{"compound": "GaAlP2", "space_group": "R3m", "system": "Ge substituting for Al, 1 in 7", "method": "PBE", "cell length a [Å]": 3.903, "lattice parameter c [Å]": 19.06, "doped-site bond distance d_avg, averaged over the 4 nearest neighbours [Å]": 2.428, "change in average atomic volume [%]": 0.410}